First-principles data

Formula; Functional; Remark; Shortest bond from adsorbate Mo to surface Mo [Å]; Shortest bond from adsorbate Cl to surface Mo [Å]; Shortest bond from adsorbate O to surface Mo [Å]; Longest Mo-Cl bond length within the adsorbate [Å]; Mo-O bond length within the adsorbate [Å]
MoOCl3/Mo(110); rev-vdW-DF2; some starts fell apart, so it may be short-lived; 2.43; 2.62; 2.10; 2.58; 2.16